First-principles data

With GFN1-xTB (tight binding), we obtain for InGa3O6 (Cm) a mean atomic volume of 13 Å³ per atom.

With vdW-DF-cx, we obtain for Ta3PdSi4 (Pm) a mean density of states in a window of roughly ±0.2 eV centred on E_F of 0.478 states/eV per atom.

With GGA-PBE, we obtain for Ta2Nb2WGe5 (R-3m) a mean atomic volume of 18 Å³ per atom.

With WC, we obtain for NiAs-type PtSn (uniaxial strain ε = -2% along [11-20]) (remark: doubtful: it includes the strain energy of another functional's geometry) a strain energy of -0.580 meV atom⁻¹.

With GLLB-SC, we obtain for ScYAl2O6 (P-3m1) a m_h* (harmonic average over directions) of 1.473 m_0.

With EAM (force field), we obtain for Fe6PtNi (P4/mmm) (uniaxial strain ε = -0.75% along [110]) (remark: doubtful: it relaxed to a cell whose proportions differ from the given one's by over 8%) a mean atomic volume of 12 Å³ per atom.

Calculations on Cu2InScO4 (P2/m) with MACE-MPA-0 (machine-learned potential) yield a compression modulus of 120 GPa.

Calculations on a sheet of CdFeBr4 with HSE06 yield a net magnetization of 0.7 μB/atom.